{"compound": "Tl2Pb2Se3", "space_group": "C2/m", "system": "(110) surface, 4.1 Å film", "method": "PBEsol", "E_surf [J/m²]": 0.29}
{"compound": "ZrIr2", "space_group": "I41/amd", "system": "(001) surface, 6.2 Å film", "method": "HSE06", "remark": "doubtful: it includes the strain energy of another functional's geometry", "E_surf [J/m²]": 2.73}
{"compound": "K2CN2", "space_group": "#12", "system": "(100) face, 10.9 Å film", "method": "HSE06", "E_surf [J/m²]": 0.47}
{"compound": "Ag2PO4", "space_group": "#70", "system": "(001) face, 5.9 Å film", "method": "HSEsol", "remark": "doubtful: it includes the strain energy of another functional's geometry", "E_surf [J/m²]": 0.65}
{"compound": "CoSeS", "space_group": "P213", "system": "(001) surface, 11.1 Å film", "method": "r2SCAN", "E_surf [J/m²]": 0.41}
{"compound": "Ir2NbTiY", "space_group": "#119", "system": "(100) face, 4.3 Å film", "method": "LDA", "remark": "doubtful: it includes the strain energy of another functional's geometry", "E_surf [J/m²]": 2.02}
{"compound": "CuNb2", "space_group": "#129", "system": "(100) face, 8.1 Å film", "method": "vdW-DF-cx", "remark": "doubtful: it includes the strain energy of another functional's geometry", "E_surf [J/m²]": 2.74}
{"compound": "Sr2Ti2As2OF2", "space_group": "I4/mmm", "system": "(100) surface, 8.0 Å film", "method": "r2SCAN", "E_surf [J/m²]": 1.12}
{"compound": "Nb3AsP2", "space_group": "#43", "system": "(010) face, 10.7 Å film", "method": "BEEF-vdW", "remark": "doubtful: it includes the strain energy of another functional's geometry", "E_surf [J/m²]": 2.01}
{"compound": "Cu2NiTi", "space_group": "#11", "system": "(010) face, 5.6 Å film", "method": "r2SCAN+rVV10", "E_surf [J/m²]": 2.28}
{"compound": "Pt2MgSi2", "space_group": "#12", "system": "(010) face, 13.7 Å film", "method": "PBEsol", "E_surf [J/m²]": 2.14}
{"compound": "FeTaGe", "space_group": "#189", "system": "(10-10) face, 5.4 Å film", "method": "PBEsol", "E_surf [J/m²]": 2.88}
{"compound": "Co2Sb3", "space_group": "R-3c", "system": "(11-20) surface, 9.6 Å film", "method": "PBEsol", "E_surf [J/m²]": 1.20}
{"compound": "SnAuCu", "space_group": "#216", "system": "(110) face, 6.4 Å film", "method": "TM", "remark": "doubtful: it includes the strain energy of another functional's geometry", "E_surf [J/m²]": 1.06}
{"compound": "K2CsCl3", "space_group": "#71", "system": "(010) face, 6.6 Å film", "method": "r2SCAN+SOC", "remark": "doubtful: it includes the strain energy of another functional's geometry", "E_surf [J/m²]": 0.11}
{"compound": "AlIn4Sb5", "space_group": "#119", "system": "(100) face, 6.9 Å film", "method": "PET-OMat-S (machine-learned potential)", "E_surf [J/m²]": 0.39}
{"compound": "RhMo5Nb6", "space_group": "#71", "system": "(001) face, 20.3 Å film", "method": "r2SCAN", "E_surf [J/m²]": 2.95}
{"compound": "Co2Fe2Mn3", "space_group": "#166", "system": "(11-20) face, 3.6 Å film", "method": "MEAM (force field)", "E_surf [J/m²]": 1.91}
{"compound": "Cu4Pt3", "space_group": "#139", "system": "(100) face, 6.8 Å film", "method": "r2SCAN+SOC", "remark": "doubtful: it includes the strain energy of another functional's geometry", "E_surf [J/m²]": 1.91}
{"compound": "RuAsSe", "space_group": "#14", "system": "(001) face, 8.5 Å film", "method": "r2SCAN", "E_surf [J/m²]": 0.93}
{"compound": "RhKTe2", "space_group": "#164", "system": "(10-10) face, 7.1 Å film", "method": "HSE06", "remark": "doubtful: it includes the strain energy of another functional's geometry", "E_surf [J/m²]": 0.48}
{"compound": "AuPd2Sc3Mg3", "space_group": "#189", "system": "(10-10) face, 18.7 Å film", "method": "HSE12", "remark": "doubtful: it includes the strain energy of another functional's geometry", "E_surf [J/m²]": 1.22}
{"compound": "Ga4InP4Sb", "space_group": "#44", "system": "(100) face, 4.0 Å film", "method": "WC", "remark": "doubtful: it includes the strain energy of another functional's geometry", "E_surf [J/m²]": 0.59}
{"compound": "PtCu4", "space_group": "I4/m", "system": "(001) surface, 5.5 Å film", "method": "r2SCAN+SOC", "E_surf [J/m²]": 1.81}
{"compound": "CsCl-type TlSm", "system": "(110) face, 5.5 Å film", "method": "PBEsol+SOC", "E_surf [J/m²]": 0.73}
{"compound": "Li5NBr2", "space_group": "#71", "system": "(010) face, 14.9 Å film", "method": "r2SCAN", "remark": "doubtful: it includes the strain energy of another functional's geometry", "E_surf [J/m²]": 0.42}
{"compound": "CoLaGe2", "space_group": "#63", "system": "(001) face, 6.3 Å film", "method": "LDA", "remark": "doubtful: it includes the strain energy of another functional's geometry", "E_surf [J/m²]": 1.43}
{"compound": "Ni2TaP2", "space_group": "#164", "system": "(11-20) face, 14.6 Å film", "method": "PBEsol", "E_surf [J/m²]": 1.71}
{"compound": "Ni6CoHf2", "space_group": "#12", "system": "(001) face, 17.8 Å film", "method": "BLYP", "remark": "doubtful: it includes the strain energy of another functional's geometry", "E_surf [J/m²]": 1.94}
{"compound": "AuNb2C", "space_group": "#160", "system": "(11-20) face, 9.4 Å film", "method": "PET-OMat-S (machine-learned potential)", "E_surf [J/m²]": 2.09}
{"compound": "AgIBr2", "space_group": "#12", "system": "(100) face, 11.0 Å film", "method": "LDA", "remark": "doubtful: it includes the strain energy of another functional's geometry", "E_surf [J/m²]": 0.17}
{"compound": "LaFeSi2", "space_group": "Cmcm", "system": "(001) surface, 10.0 Å film", "method": "PBEsol", "E_surf [J/m²]": 1.73}